{"compound": "LaGaTe2", "space_group": "P21/m", "method": "r2SCAN+rVV10", "shear modulus G [GPa]": 33, "E-modulus [GPa]": 81}